First-principles data

Calculations on the (110) tetragonal Ir4Ni5 surface [I4/mmm] (slab thickness = 11.0 Å) with r²SCAN-L yield a DOS near E_F (about ±0.2 eV) of 1.670 states/eV per atom.
Calculations on a (001) film of Pt2SnBi (about 15 Å thick ({10-10} on the underlying hexagonal axes), with Sb for the outermost Bi) with PBEsol (remark: doubtful) yield a DOS near E_F (about ±0.2 eV) of 0.473 states/eV per atom.
With AM05, we obtain for the (110) orthorhombic AgCu5 surface [Amm2] (slab thickness = 5.5 Å) (remark: doubtful) a DOS near E_F (about ±0.2 eV) of 0.311 states/eV per atom.
Calculations on a (001)-oriented film of Rh4Pd (around 14 Å thick, {110} surface in the parent cubic setting) with HSE06 yield a DOS near E_F (about ±0.2 eV) of 1.040 states/eV per atom.
Calculations on the (010) orthorhombic NiAgIn2 surface [Imm2] (slab thickness = 10.8 Å) with r²SCAN+rVV10 yield a DOS near E_F (about ±0.2 eV) of 0.422 states/eV per atom.
Calculations on the (100) orthorhombic Sc2SbSe surface [Pnma] (slab thickness = 10.2 Å) with HSE06 yield a DOS near E_F (about ±0.2 eV) of 0.458 states/eV per atom.
With optB88-vdW, we obtain for the (11-20) hexagonal TaWCN surface [P-6m2] (slab thickness = 4.4 Å) a DOS near E_F (about ±0.2 eV) of 0.773 states/eV per atom.
With PBEsol, we obtain for the (001) surface of TaCo2B4 [Immm] (6.2 Å film) a DOS near E_F (about ±0.2 eV) of 0.669 states/eV per atom.
Calculations on the (11-20) surface of SrLaCu2Sb2 [P-3m1] (4.4 Å film) with PBEsol yield a DOS near E_F (about ±0.2 eV) of 0.689 states/eV per atom.
Calculations on an isolated sheet of orthorhombic OsOCl2 [Immm] (1 layer thick) with HSE06+D3(BJ) yield a DOS near E_F (about ±0.2 eV) of 0.175 states/eV per atom.
Calculations on a (010)-oriented film of AuAsTe (thickness: approx. 8 Å, indexing: ordered cell, substitution: Sb for outermost As) with PBEsol yield a DOS near E_F (about ±0.2 eV) of 0.389 states/eV per atom.
Calculations on the (001) monoclinic Au5Ag2 surface [C2/c] (slab thickness = 7.5 Å) with r²SCAN yield a DOS near E_F (about ±0.2 eV) of 0.296 states/eV per atom.